Computed values

Q: What does DFT-r2SCAN give for wolframite-type ScTaO4 (space group P2/c) (-1.2% uniaxial strain along [010]) (remark: doubtful)?
A: The electron band mass is 2.34 m_e.

Q: What does r2SCAN+rVV10 give for urea (CH4N2O) (space group P-421m) (pressurized to 4 GPa)?
A: The electron band mass is 0.73 m_e.

Q: What does r2SCAN+D3(BJ) give for Bi3InSe6 (space group R-3m) (ordered R-3m structure with 17% unlike-atom pairs)?
A: The electron band mass is 0.21 m_e.

Task: estimate the WC result for SrNiO3 (space group P63mc) (-2.25% biaxial strain in the (11-20) plane) (remark: doubtful).
Answer: electron band mass 1.35 m_e